Calculated properties

rev-vdW-DF2 run on the reaction CH3I* → CH3* + I* on Si-terminated hexagonal MoSi2(10-11) finished: C-I distance in the transition state (breaking bond) = 2.54 Å, magnitude of the transition state's imaginary frequency (rigid slab) = 378 cm-1, net Bader charge on the adsorbate in the transition state = -0.13 e, zero-point correction to the forward barrier = -0.04 eV